First-principles data

1. AlBNP (space group P3m1): r²SCAN+rVV10 density of states within about 0.2 eV of the Fermi energy 0.120 states/eV per atom
2. MoNTi (space group R3m): DFT-PBE density of states within about 0.2 eV of the Fermi energy 0.566 states/eV per atom, mean Fermi speed 3.654 10⁵ m/s, Hill shear modulus 58.40 GPa, Hill Young's modulus EH 161.3 GPa, C11 377.1 GPa, C12 116.7 GPa